BaPo [#225] by PBEsol+D3 => volume per atom 43 Å^3/atom
Sb<sub>4</sub>SiS<sub>8</sub> [#216] by PBEsol => E<sub>onset</sub> (α = 10 μm⁻¹) 1.806 eV, reflectance R at λ = 589 nm 38.90 %, 589 nm refractive index 4.195, Im(ñ) at 589 nm 0.689, 193 nm refractive index 1.313, Im(ñ) at 193 nm 1.806
(110)-oriented Ag<sub>3</sub>NiHf<sub>2</sub> surface [#99], 9.7 Å thin film by HSE06 => total magnetic moment per atom 0.1 μB per atom
Ba2Pd3AuSn4 [P-4m2], neutral Au-on-Pd antisite (4-fold site), 30-atom cell by r2SCAN => avg. 1NN radial relaxation around the defect (+ outward, − inward) 0.066 Å, max. displacement of host atoms 0.069 Å
Zn<sub>2</sub>RbBO<sub>3</sub>Br<sub>2</sub> [#155], neutral bromine vacancy (VBr), supercell of 36 atoms by r2SCAN => net μ<sub>spin</sub> per cell 1 Bohr magnetons, largest single-site spin moment (m<sub>max</sub>) 0.113 Bohr magnetons
(001)-oriented B27 FeB surface, 4.0 Å thin film by LDA => total magnetic moment per atom 1.0 μB per atom
ordered ZnS<sub>0.75</sub>Se<sub>0.25</sub> [#8], neutral selenium vacancy (VSe) (site 1 of 2), 32 atoms per supercell, pure elements as reference by PBEsol => energy of formation 3.3 eV
(001)-oriented Ga<sub>4</sub>Rh surface [#114], 13.0 Å thin film by PBEsol => E<sub>surf</sub> 1.2 J/m2
WO3 [Pm-3m], Ir substituting for W, 1 in 8 by vdW-DF-cx (remark: doubtful: the moment doesn't fit the electron count, so bands are partly filled on this k-mesh) => net μ<sub>spin</sub> per cell 2.333 Bohr magnetons, largest single-site spin moment (m<sub>max</sub>) 0.852 Bohr magnetons
ZnFeTi<sub>4</sub> [#123] by optB86b-vdW => DOS within ~0.4 eV of E<sub>F</sub> 0.856 states/eV per atom
D022 Al<sub>3</sub>Nb [#139], gold substitutional on niobium (AuNb), substituted fraction x = 1/9 by PET-OMAD-S (machine-learned potential) => substitutional energy 1.7 eV
tetragonal Fe<sub>2</sub>B by MACE-MPA-0 (machine-learned potential) => formation energy -0.3 eV/atom; vs measured: formation enthalpy -71 kJ/mol
(010)-oriented Ga<sub>3</sub>NAsSb surface [#44], 3.9 Å thin film by HSE06 (remark: doubtful: it includes the strain energy of another functional's geometry) => E<sub>surf</sub> 0.3 J/m2
(010)-oriented ZnCd<sub>5</sub>O<sub>6</sub> surface [#12], 9.8 Å thin film by r2SCAN => E<sub>vac</sub> − E<sub>F</sub> 4.8 eV
Ba2ZrFeO6 [Fm-3m], La substituting for Ba, 1 in 6 by HSEsol (remark: doubtful: the run may have ended in a false, metastable or unconverged electronic or spin state) => net μ<sub>spin</sub> per cell 5 Bohr magnetons, largest single-site spin moment (m<sub>max</sub>) 1.854 Bohr magnetons
V5Ir4Pt [P4/mmm], (101) surface, 10.7 Å film by r2SCAN (remark: doubtful: the cells may differ in a second way, such as a distortion that only some of them made, so their differences needn't come from the stated change) => E<sub>surf</sub> 2.8 J/m2
(010)-oriented ordered In<sub>0.2</sub>Al<sub>0.8</sub>As<sub>0.6</sub>Sb<sub>0.4</sub> surface [#44], 8.4 Å thin film by PBEsol+D3 => E<sub>vac</sub> − E<sub>CBM</sub> 4.0 eV
AlTa<sub>4</sub>Ge [#97], neutral tantalum-on-germanium antisite defect (TaGe), supercell of 24 atoms by vdW-DF2 => DOS within ~0.4 eV of E<sub>F</sub> 0.719 states/eV per atom
Al<sub>3</sub>CuNb<sub>2</sub> [#194], palladium substitutional on copper (PdCu), 25% Pd-doped by r2SCAN => a-axis length 5.148 Å, unit-cell parameter c 7.959 Å, average distance from the impurity site to the 6 nearest atoms 2.519 Å, volume change per atom 0.902 %
Ta7Ru6B8 [P6/m] by r2SCAN+SOC => DOS within ~0.4 eV of E<sub>F</sub> 0.366 states/eV per atom
Al<sub>3</sub>CuRu<sub>2</sub> [#129] by HSE12 => DOS within ~0.4 eV of E<sub>F</sub> 0.206 states/eV per atom
CaHSBr [P63mc], Se substituting for Br, 1 in 18 by HSE06 => substitutional energy 2.6 eV
UNCl [#129], tantalum substitutional on uranium (TaU), substituted fraction x = 1/8 by optB86b-vdW+U (remark: doubtful) => DOS within ~0.4 eV of E<sub>F</sub> 0.104 states/eV per atom, spin polarization near E<sub>F</sub> 95.80 %
Ga<sub>2</sub>AgAu<sub>2</sub>Sc [#164] by r2SCAN => a-axis length 4.450 Å, unit-cell parameter c 6.185 Å
Nb2IrPd, (110) film, about 8 Å thick, with Ta for the outermost Nb by TM => calculated energy band gap 0.0 eV
Sc5Au4In [P4/mmm], (101) surface, 9.9 Å film by HSE06 => calculated energy band gap 0.0 eV
Zn<sub>2</sub>MgS<sub>2</sub>Te [#44], calcium substitutional on magnesium (CaMg), substituted fraction x = 1/5 by MACE-MPA-0 (machine-learned potential) => substitutional energy -0.7 eV
Al<sub>2</sub>Ga<sub>3</sub>InN<sub>6</sub> [#157] by MVS => orientationally averaged effective hole mass (harmonic average) 0.563 mₑ
Cu<sub>2</sub>NiRh [#166], neutral rhodium vacancy (VRh), 36 atoms per supercell, pure elements as reference by PBEsol => energy of formation 1.4 eV
MoSr<sub>3</sub>O<sub>6</sub> [#148], neutral oxygen vacancy (VO) (site 1 of 2), supercell of 40 atoms by RS-DDH (remark: doubtful) => calculated largest energy gap near the Fermi level 2.356 eV
ZrCu<sub>2</sub>S<sub>3</sub> [#11], atomically thin sheet, number of layers: 2 by HSE06+D3 (remark: doubtful: the cells may differ in a second way, such as a distortion that only some of them made, so their differences needn't come from the stated change) => calculated direct gap E<sub>g</sub>,dir 1.462 eV
(100)-oriented Zr<sub>3</sub>Se<sub>2</sub> surface [#139], 7.3 Å thin film by PBEsol => DOS within ~0.2 eV of E<sub>F</sub> 1.161 states/eV per atom